DFT results

| Compound | Symmetry | Theory | Electron band mass [m0] |
|---|---|---|---|
| BaCdMgTe3 | Cmcm | r2SCAN+D3(BJ)-ATM | 0.29 |
| Rb4RuO4 | C2/m | DFT-HSE06 | 3.65 |